DFT results

FeSc2S4 (Fd-3m)
functional: r2SCAN
theoretical density: 3.14 g cm⁻³

BaCaZnS3 (Cmcm)
functional: r2SCAN
remark: elastically unstable
theoretical density: 3.81 g cm⁻³

W2MgO6 (#31)
functional: r2SCAN+U
theoretical density: 7.78 g cm⁻³

TlI-type silver(I) chloride
functional: r2SCAN
remark: elastically unstable
theoretical density: 5.83 g cm⁻³
experiment: AgCl (face centered cubic, Fm-3m): density 5.56 g/cm³

AuPd4Ca2As3 (#115)
functional: r2SCAN
theoretical density: 8.01 g cm⁻³

CoV10 (#12)
functional: r2SCAN
theoretical density: 6.65 g cm⁻³

BaBiO5N (#8)
functional: r2SCAN
theoretical density: 5.50 g cm⁻³

Ta4SiSe8 (#216)
functional: r2SCAN
theoretical density: 8.17 g cm⁻³

TiGaLaO5 (#15)
functional: r2SCAN
theoretical density: 5.47 g cm⁻³

Sr4BiO13P3 (#11)
functional: r2SCAN
theoretical density: 4.79 g cm⁻³

K7O2I3 (#65)
functional: r2SCAN+rVV10
theoretical density: 3.06 g cm⁻³

AgSb2O6 (#12)
functional: r2SCAN
remark: elastically unstable
theoretical density: 6.46 g cm⁻³

SO3 (Ama2)
functional: r2SCAN+rVV10
theoretical density: 2.65 g cm⁻³
experiment: SO3 (gamma, Pna21): density 2290 kg/m³, or 2.29 g/cm³ (263 K)

V2TaSe4S2 (#156)
functional: r2SCAN+rVV10
theoretical density: 5.88 g cm⁻³

Pb4Fe3O8Cl (P4/mmm)
functional: r2SCAN+U
theoretical density: 8.14 g cm⁻³
experiment: density 7.7 g/cm³ (hematophanite)

GaPdF5 (#71)
functional: r2SCAN
theoretical density: 4.78 g cm⁻³